DFT results

Within DFT-PBEsol, the (010) surface of La2PtSi2 [C2/m] (8.6 Å film) is found to have an electronic density of states near the Fermi level (within about 0.2 eV) of 0.743 states/eV per atom.